Simulation summary

rev-vdW-DF2 run on α-cristobalite SiO2(101) with 4.9 single silanols per nm², band of the Si-O stretch of OH bonded to Si (mixed with the bend of OH bonded to Si; motion of the slab's own bonds; the lower in wavenumber of 2 such; one mode per cell) at the reacting site after the step O-H* + Hf(MeCp)2Me(OMe) → O-Hf(MeCp)Me(OMe)* + MeCpH, 1.6 nm² cell (remark: the product may have lower forms) finished: ⟨d⟩ of the stretching bonds = 1.640 Å